DFT results

When In8As7NS32 in I-4 is calculated with HSEsol, the energy of formation is -0.20 eV per atom.